{"formula": "Al on Si's site near the interface of nitrided SiO2 on the polar faces of 4H-SiC", "case": "3.1 Å into the 4H-SiC from interface 1, the Si face, (0001), of 4H-SiC against nitrided SiO2", "xc": "hybrid DFT (HSE06)", "remark": "one site in one model; shallow levels aren't counted", "trap charge state in equilibrium with EF at Ev of 4H-SiC [e]": 0.00, "stable charge state at the CBM of 4H-SiC [e]": -1}